Computed values

crystal	system	method	calculated pre-reaction bandgap of the thin slab with surface states [eV]	energy of the highest occupied state of the initial slab, referenced to vacuum [eV]	lowest unoccupied orbital energy of the initial slab on the absolute vacuum scale [eV]	calculated thin-slab energy gap at the reaction saddle point, taking surface states into account [eV]	calculated E_LUMO − E_HOMO of the reacted thin slab (surface states counted, any gas product removed) [eV]	E_HOMO of the reacted slab (E_vac = 0, any gas product removed) [eV]
(101) surface of α-cristobalite SiO2 with a single-silanol density of 4.9 nm⁻²	etch step (*CH2)Si(CH3)3 + H2O(g) → *CH3 + Si(CH3)3(OH)(g) (H2O breaking the last Si-C back bond), in-plane cell area of 1.63 nm²	HSE06-D3(BJ)//r2SCAN+rVV10	6.50	-7.78	-1.28	6.53	7.56	-8.83